With DFT-LDA, we obtain for N2TaW (P3m1, trigonal) a mean density of states in a window of roughly ±0.2 eV centred on E_F of 0.722 states/eV per atom and an average Fermi velocity of 2.913 10⁵ m/s. With GFN1-xTB (tight binding), we obtain for B3N4Sb (Pmm2, orthorhombic) (in the AlB3N4 lattice) (remark: doubtful: it relaxed to a cell whose proportions differ from the given one's by over 8%) a mean density of states in a window of roughly ±0.2 eV centred on E_F of 0.459 states/eV per atom. With rSCAN, we obtain for La2CoAlO6 (P4/mmm) (+2% biaxial strain in the (100) plane, other dimensions held) (remark: doubtful) a mean density of states in a window of roughly ±0.2 eV centred on E_F of 0.187 states/eV per atom and a spin polarization P close to the Fermi level of 59.35 %. With rev-vdW-DF2, we obtain for CrS4Ta (P-6m2, hexagonal) a mean density of states in a window of roughly ±0.2 eV centred on E_F of 0.430 states/eV per atom. Calculations on Li2Br3 (R-3c) (at 8 GPa) with r²SCAN+D4 yield a mean density of states in a window of roughly ±0.2 eV centred on E_F of 0.847 states/eV per atom. With GFN1-xTB (tight binding), we obtain for a sheet of NbSe2 (+1% uniaxial strain along a shortest lattice vector) a mean density of states in a window of roughly ±0.2 eV centred on E_F of 1.230 states/eV per atom, a strain energy of 0.136 meV/atom and an in-plane uniaxial stress (+ tensile, − compressive) of 0.202 N/m. With SCAN, we obtain for Ag (Im-3m) a mean density of states in a window of roughly ±0.2 eV centred on E_F of 0.270 states/eV per atom, an average Fermi velocity of 14.36 10⁵ m/s, a G_Hill of 22.36 GPa, a Young's modulus (Voigt–Reuss–Hill average) of 63.13 GPa, a C11 of 120.4 GPa and a C12 of 118.5 GPa. As measured, Ag (Fm-3m) has a shear modulus of 30.3 GPa (293 K, isotropic aggregate) and a Young's modulus of 78 GPa. Calculations on B2 RhAl (Pm-3m) (at 10 GPa) with GGA-PBE yield a mean density of states in a window of roughly ±0.2 eV centred on E_F of 0.242 states/eV per atom and an average Fermi velocity of 6.087 10⁵ m/s. Calculations on IrRh2Sn (I4/mmm, tetragonal) (+1.2% axial strain in the [001] direction) with GGA-PBEsol yield a mean density of states in a window of roughly ±0.2 eV centred on E_F of 1.178 states/eV per atom, an average Fermi velocity of 2.224 10⁵ m/s, a strain energy of 1.474 meV/atom and a longitudinal stress in uniaxial tension (+) or compression (−) of 2.798 GPa. With GGA-PBEsol, we obtain for L10 TiGa (P4/mmm) (-1.2% uniaxial strain along [001]) a mean density of states in a window of roughly ±0.2 eV centred on E_F of 0.708 states/eV per atom, an average Fermi velocity of 4.236 10⁵ m/s, a strain energy of 1.060 meV/atom and a longitudinal stress in uniaxial tension (+) or compression (−) of -1.596 GPa. With r²SCAN, we obtain for Ge6HfTa2 (C222, orthorhombic) ((100) in-plane biaxial strain of -2%) a mean density of states in a window of roughly ±0.2 eV centred on E_F of 0.236 states/eV per atom, a strain energy of 17.54 meV/atom and a mean in-plane stress σ_∥ (positive = tensile) of -8.680 GPa. With GGA-PBEsol, we obtain for C2HfTi (P4/mmm, tetragonal) a mean density of states in a window of roughly ±0.2 eV centred on E_F of 0.152 states/eV per atom and an average Fermi velocity of 5.282 10⁵ m/s.